Computed values

Task: estimate the HSE06 with spin–orbit coupling result for holes in rock-salt BaO (space group Fm-3m).
Answer: Seebeck coefficient α for a doping density of 1e+18/cm³ at 900 K 830 μV K⁻¹, Seebeck coefficient α for a doping density of 1e+19/cm³ at 900 K 632 μV K⁻¹, Seebeck coefficient α for a doping density of 1e+20/cm³ at 900 K 435 μV K⁻¹ and Seebeck coefficient α for a doping density of 1e+21/cm³ at 900 K 248 μV K⁻¹

Task: estimate the r2SCAN with spin–orbit coupling result for conduction-band electrons in Cu2CdO4 (space group I4_1/a, #88) (remark: The undoped crystal's own electrons and holes change the coefficient by 10 μV/K or more up to 10¹⁹ per cm³ at 600 K and up to 10²⁰ at 900 K, and the second set's often at heavier doping and lower temperature too. Those values hang on the gap, and on giving electrons and holes the same relaxation time. r2SCAN usually makes a gap too narrow. HSE06 gives these bands a gap of 1.76 eV).
Answer: Seebeck coefficient α for a doping density of 1e+18/cm³ at 900 K -246 μV K⁻¹, Seebeck coefficient α for a doping density of 1e+19/cm³ at 900 K -298 μV K⁻¹, Seebeck coefficient α for a doping density of 1e+20/cm³ at 900 K -328 μV K⁻¹ and Seebeck coefficient α for a doping density of 1e+21/cm³ at 900 K -149 μV K⁻¹

Q: What does r2SCAN with spin–orbit coupling give for p-type carriers in AgAsS (space group Pnma, #62) (remark: The undoped crystal's own electrons and holes change the coefficient by 10 μV/K or more up to 10¹⁸ per cm³ at 300 K, up to 10¹⁹ at 600 K and up to 10²⁰ at 900 K, and the second set's often at heavier doping and lower temperature too. Those values, of which some even have their sign reversed, hang on the gap, and on giving electrons and holes the same relaxation time. r2SCAN usually makes a gap too narrow. HSE06 gives these bands a gap of 0.60 eV)?
A: The Seebeck coefficient α for a doping density of 1e+18/cm³ at 900 K is -69 μV K⁻¹, the Seebeck coefficient α for a doping density of 1e+19/cm³ at 900 K is -41 μV K⁻¹, the Seebeck coefficient α for a doping density of 1e+20/cm³ at 900 K is 117 μV K⁻¹ and the Seebeck coefficient α for a doping density of 1e+21/cm³ at 900 K is 100 μV K⁻¹.

Task: estimate the r2SCAN with spin–orbit coupling result for conduction-band electrons in SnS (space group Cmcm, #63) (remark: The undoped crystal's own electrons and holes change the coefficient by 10 μV/K or more up to 10¹⁸ per cm³ at 900 K, and the second set's often at heavier doping and lower temperature too. Those values hang on the gap, and on giving electrons and holes the same relaxation time. r2SCAN usually makes a gap too narrow. HSE06 gives these bands a gap of 1.31 eV).
Answer: Seebeck coefficient α for a doping density of 1e+18/cm³ at 900 K -498 μV K⁻¹, Seebeck coefficient α for a doping density of 1e+19/cm³ at 900 K -405 μV K⁻¹, Seebeck coefficient α for a doping density of 1e+20/cm³ at 900 K -217 μV K⁻¹ and Seebeck coefficient α for a doping density of 1e+21/cm³ at 900 K -87 μV K⁻¹